When a surface O atom (bonded to Si, and to Al of the adsorbate; 0.5 Å below the adsorbate-free surface's top heavy atom) beside reacted AlEt3 (split into C4H10Al (on O) and C2H5 (on Si)) on CH3-terminated amorphous SiO2 (4.1 Si-CH3 nm⁻²) (0.69 nm⁻² coverage) is calculated with PBEsol ΔSCF on r2SCAN+rVV10 geometries (remark: its lab check passed, but had no case like this; one small patch, and a learned potential made the glass; other products may be lower), the O 1s binding energy (referenced to the vacuum level of the adsorbate-free surface, calibrated to one measured line) is 536.35 eV and the XPS chemical shift of O 1s from the substrate component is -0.96 eV.
When a surface O atom (bonded to 2 H and Hf; donating an H bond to O; 1.0 Å below the adsorbate-free surface's top heavy atom) beside reacted HF (split into F (on Hf) and H (on O)) on OH-terminated amorphous HfO2 (6.7 OH nm⁻²) (0.84 nm⁻² coverage) is calculated with r2SCAN ΔSCF on r2SCAN+rVV10 geometries (remark: its lab check passed, but had no case like this; one small patch, and a learned potential made the glass; other products may be lower), the O 1s binding energy (referenced to the vacuum level of the adsorbate-free surface, calibrated to one measured line) is 538.18 eV, the XPS chemical shift of O 1s from the substrate component is 3.83 eV, the initial-state term of ΔE_B(O 1s) relative to the substrate line is 1.77 eV and the ΔBE_final(O 1s) vs. substrate peak is 2.06 eV.
When a surface O atom (bonded to 4 Al; level with the adsorbate-free surface's top heavy atom) beside reacted NF3 (split into NO (with O from the slab, with no bond to the surface) and 3 × F (on Al)) on bare α-Al2O3(0001) (coverage 0.73 per nm²) is calculated with PBEsol ΔSCF on r2SCAN+rVV10 geometries (remark: its lab check passed, but had no case like this; other products may be lower), the O 1s binding energy (referenced to the vacuum level of the adsorbate-free surface, calibrated to one measured line) is 536.75 eV and the XPS chemical shift of O 1s from the substrate component is 1.28 eV.